HSE06 hybrid DFT run on orthorhombic CaCl2 (space group Pnnm), (001) surface, 6.2 Å film finished: computed minimum vertical band gap = 5.982 eV [experiment: bulk CaCl2 (Pnnm): band gap 10.5 eV (single crystal, XPS and quantum yield)]
PBE0 run on zinc-blende ZnS, substitutional Cu on the Zn site, 25% Cu-doped (remark: doubtful) finished: total spin magnetic moment of the cell = 0.111 μB, maximum atom-resolved spin moment = 0.035 μB
PET-OMat-S+D3(BJ) (machine-learned potential) run on ordered Hf0.75Zr0.25Se2 (space group #164), neutral Se vacancy defect (site 2 of 4), 36-atom simulation cell, with respect to the elemental phases finished: defect formation energy = 3.41 eV
revPBE run on GeSe, sheet finished: electron effective mass = 0.20 m0
DFT (PBEsol) run on Ba3Al3SiGe2 (space group R32), (10-10) surface, 4.4 Å film (remark: doubtful) finished: density of states N(E) averaged over approximately EF ± 0.2 eV = 0.294 states/eV per atom
DFT-LDA run on SrCoO2 (space group #152) finished: formation energy from the elements = -1.94 eV atom⁻¹
r2SCAN meta-GGA run on ordered Ta0.25Nb0.75N (space group #25), neutral Nb antisite on the Ta site, 32-atom simulation cell, with respect to the elemental phases finished: defect formation energy = -0.19 eV
DFT (PBE) run on Fe, film, in (001) orientation,, thickness ~13 Å, Mo replacing the outermost Fe atoms finished: density of states N(E) averaged over approximately EF ± 0.2 eV = 1.007 states/eV per atom, spin polarization near EF = 19.89 %, maximum atom-resolved spin moment = 2.413 μB